r²SCAN run on Cr₃Pd₇ (100) (C2/m), 13.5 Å thick film (remark: not the ground state) finished: ⟨dNN⟩ = 2.640 Å, geometric slab thickness excluding atomic radii = 12.01 Å, shortest interatomic distance = 2.594 Å
r²SCAN run on HfCrSi (001) (Pnma), 11.7 Å thick film finished: ⟨dNN⟩ = 2.492 Å, geometric slab thickness excluding atomic radii = 10.35 Å, shortest interatomic distance = 2.376 Å
HSE06 run on yttrium fluoroselenide (101) (P4/nmm), 10.1 Å thick film finished: ⟨dNN⟩ = 2.437 Å, geometric slab thickness excluding atomic radii = 12.30 Å, shortest interatomic distance = 2.194 Å
r²SCAN run on Ir₂Al₈Ge (010) (C2/m), 21.4 Å thick film finished: ⟨dNN⟩ = 2.515 Å, geometric slab thickness excluding atomic radii = 19.05 Å, shortest interatomic distance = 2.405 Å